Simulation summary

Within r2SCAN+rVV10, the (10-12) surface of In2Se3 (indium sesquiselenide) (space group P-3m1) (outermost layer Se, subsurface In, from the bulk band edges) is found to have a CBM depth below vacuum of 5.53 eV. In experiments on In2Se3 (α), the electron affinity is 3.6 eV (nanostructure, 57 nm thick nanosheet).